Computed values

Within r²SCAN, Al4Sr5 (C2/m, monoclinic) is found to have a mean Bader charge (Sr) of 1.24 e and a mean Bader charge (Al) of -1.55 e. Ca8Mg2Ga (C2/m) was studied in r²SCAN, where its mean Bader charge (Ca) equals 1.12 e, its mean Bader charge (Mg) equals -2.88 e and its mean Bader charge (Ga) equals -3.21 e. Sn6NpLa (P4/mmm, tetragonal) was studied in r²SCAN, where its mean Bader charge (La) equals 1.35 e, its mean Bader charge (Np) equals 1.23 e and its mean Bader charge (Sn) equals -0.43 e. Ni12CaP6 (R-3m, rhombohedral) was studied in r²SCAN, where its mean Bader charge (Ca) equals 1.48 e, its mean Bader charge (Ni) equals 0.12 e and its mean Bader charge (P) equals -0.48 e. Na3KRb2Br6 (C2/m, monoclinic) was studied in r²SCAN+rVV10, where its mean Bader charge (Rb) equals 0.82 e, its mean Bader charge (K) equals 0.83 e, its mean Bader charge (Na) equals 0.88 e and its mean Bader charge (Br) equals -0.85 e. Within r²SCAN, AgCa3Sr4 (P4/mmm, tetragonal) is found to have a mean Bader charge (Sr) of 0.94 e, a mean Bader charge (Ca) of -0.65 e and a mean Bader charge (Ag) of -1.73 e. Within r²SCAN, Sr6Y2Al4O15 (C2) is found to have a mean Bader charge (Sr) of 1.61 e, a mean Bader charge (Y) of 2.21 e, a mean Bader charge (Al) of 2.54 e and a mean Bader charge (O) of -1.62 e. AgAuF3 (P21/c) was studied in r²SCAN, where its mean Bader charge (Ag) equals 0.86 e, its mean Bader charge (Au) equals 1.01 e and its mean Bader charge (F) equals -0.63 e. Ga2MgTeO6 (C2/c, monoclinic) was studied in r²SCAN, where its mean Bader charge (Mg) equals 1.77 e, its mean Bader charge (Ga) equals 1.95 e, its mean Bader charge (Te) equals 2.43 e and its mean Bader charge (O) equals -1.35 e. Au5Mn3 (P4/mmm, tetragonal) was studied in r²SCAN, where its mean Bader charge (Mn) equals 1.02 e and its mean Bader charge (Au) equals -0.61 e. Within r²SCAN, SnCu2S3 (Imm2, orthorhombic) is found to have a mean Bader charge (Cu) of 0.54 e, a mean Bader charge (Sn) of 1.46 e and a mean Bader charge (S) of -0.85 e. Ti3La2O9 (P-1, triclinic) was studied in r²SCAN, where its mean Bader charge (La) equals 2.24 e, its mean Bader charge (Ti) equals 2.28 e and its mean Bader charge (O) equals -1.26 e. Au2Mg9Ba (I4_1/amd, tetragonal) was studied in r²SCAN, where its mean Bader charge (Ba) equals 1.09 e, its mean Bader charge (Mg) equals 0.88 e and its mean Bader charge (Au) equals -4.49 e. Within r²SCAN, ScPdPtCu (F-43m) is found to have a mean Bader charge (Sc) of 1.67 e, a mean Bader charge (Pd) of -0.60 e, a mean Bader charge (Pt) of -1.19 e and a mean Bader charge (Cu) of 0.12 e. Within r²SCAN, MgCa2Sr (P4/mmm, tetragonal) is found to have a mean Bader charge (Sr) of 0.82 e, a mean Bader charge (Ca) of 0.53 e and a mean Bader charge (Mg) of -1.89 e. GeAs (R3m, rhombohedral) was studied in r²SCAN+rVV10, where its mean Bader charge (Ge) equals 0.32 e and its mean Bader charge (As) equals -0.32 e. Cu4O(SeO3)3 (P-1) was studied in r²SCAN+U, where its mean Bader charge (Cu) equals 1.25 e, its mean Bader charge (Se) equals 2.07 e and its mean Bader charge (O) equals -1.12 e. C6H8F12N4Ta2 (P2_1/c, monoclinic) was studied in r²SCAN+rVV10, where its mean Bader charge (Ta) equals 3.29 e, its mean Bader charge (C) equals 0.35 e, its mean Bader charge (N) equals -0.83 e, its mean Bader charge (H) equals 0.38 e and its mean Bader charge (F) equals -0.70 e. AlGaCr (P4_2/mmc, tetragonal) was studied in r²SCAN, where its mean Bader charge (Cr) equals -0.07 e, its mean Bader charge (Ga) equals -0.65 e and its mean Bader charge (Al) equals 0.73 e. HfPu2Rb3S6 (C2/m, monoclinic) was studied in r²SCAN+rVV10, where its mean Bader charge (Rb) equals 0.79 e, its mean Bader charge (Pu) equals 1.70 e, its mean Bader charge (Hf) equals 2.21 e and its mean Bader charge (S) equals -1.33 e. Np2CeRb2S6 (C2/m, monoclinic) was studied in r²SCAN+rVV10, where its mean Bader charge (Rb) equals 0.82 e, its mean Bader charge (Ce) equals 1.93 e, its mean Bader charge (Np) equals 1.94 e and its mean Bader charge (S) equals -1.24 e. FeZnLiF6 (P321, trigonal) was studied in r²SCAN+U, where its mean Bader charge (Li) equals 0.92 e, its mean Bader charge (Zn) equals 1.55 e, its mean Bader charge (Fe) equals 2.15 e and its mean Bader charge (F) equals -0.77 e. RuMgY (P2_1/c, monoclinic) was studied in r²SCAN, where its mean Bader charge (Y) equals 1.52 e, its mean Bader charge (Mg) equals 1.28 e and its mean Bader charge (Ru) equals -2.80 e. Mg3Ag4Ga2 (C2/m) was studied in r²SCAN, where its mean Bader charge (Mg) equals 1.57 e, its mean Bader charge (Ag) equals -1.07 e and its mean Bader charge (Ga) equals -0.21 e. Within r²SCAN, Pd3SbTe (Pmc2_1, orthorhombic) is found to have a mean Bader charge (Pd) of -0.23 e, a mean Bader charge (Sb) of 0.54 e and a mean Bader charge (Te) of 0.14 e. Sn2Ni3Sr (C2/m, monoclinic) was studied in r²SCAN, where its mean Bader charge (Sr) equals 1.38 e, its mean Bader charge (Ni) equals -0.38 e and its mean Bader charge (Sn) equals -0.12 e. Pd4Sb (I4/m, tetragonal) was studied in r²SCAN, where its mean Bader charge (Pd) equals -0.16 e and its mean Bader charge (Sb) equals 0.64 e. PdPt2B (Imma) was studied in r²SCAN, where its mean Bader charge (Pd) equals -0.03 e, its mean Bader charge (Pt) equals -0.29 e and its mean Bader charge (B) equals 0.60 e. FeAgO3 (R-3, rhombohedral) was studied in r²SCAN+U, where its mean Bader charge (Ag) equals 1.14 e, its mean Bader charge (Fe) equals 1.93 e and its mean Bader charge (O) equals -1.03 e. Within r²SCAN, Rb (Fm-3m) is found to have a mean Bader charge (Rb) of 0.04 e. Al2HgSe3 (C2/m, monoclinic) was studied in r²SCAN+rVV10, where its mean Bader charge (Hg) equals -0.13 e, its mean Bader charge (Al) equals 2.19 e and its mean Bader charge (Se) equals -1.42 e. rocksalt MnO (Fm-3m, cubic) was studied in r²SCAN+U, where its mean Bader charge (Mn) equals 1.48 e and its mean Bader charge (O) equals -1.48 e.